[r2SCAN molecular dynamics] initially clean asymmetric-dimer Si(100)-p(2×2) with HBr added to a coverage of 1.7 × 10¹⁴ cm⁻², recoil ejection of Br from the surface, kick along the outward normal to the Br atom, which has 1 Br-Si bond to the surface and is outermost, 1.18 nm² cell at 0 K (remark: this method missed its lab check on differences between elements' cohesive energies; from the kinematics of one elastic head-on hit from behind, so not a sputtering threshold): minimum He ion energy to give the threshold recoil = 26.4 eV, minimum Ne ion energy to give the threshold recoil = 7.44 eV, minimum Ar ion energy to give the threshold recoil = 5.39 eV, minimum Kr ion energy to give the threshold recoil = 4.79 eV, minimum Xe ion energy to give the threshold recoil = 5.09 eV, minimum electron energy to give the threshold recoil = 152 keV
[r2SCAN molecular dynamics] surface obtained by adding 1.2 Cl atoms per nm² to bare W(110), recoil ejection of Cl from the surface, kick along the outward normal to the Cl atom, which has 3 Cl-W bonds to the surface and is outermost, 0.85 nm² cell at 0 K (remark: this method missed its lab check on differences between elements' cohesive energies; from the kinematics of one elastic head-on hit from behind, so not a sputtering threshold): minimum He ion energy to give the threshold recoil = 11.8 eV, minimum Ne ion energy to give the threshold recoil = 4.67 eV, minimum Ar ion energy to give the threshold recoil = 4.33 eV, minimum Kr ion energy to give the threshold recoil = 5.16 eV, minimum Xe ion energy to give the threshold recoil = 6.44 eV, minimum electron energy to give the threshold recoil = 65.5 keV